{"compound": "FeCu4Se3S", "space_group": "Cm", "method": "r2SCAN", "mean distance from S to its 5 nearest neighbours [Å]": 2.288, "mean distance from Se to its 5 nearest neighbours [Å]": 2.419}
{"compound": "Nb6Se3S", "space_group": "Amm2", "method": "r2SCAN+D3(BJ)", "mean distance from S to its 5 nearest neighbours [Å]": 2.573}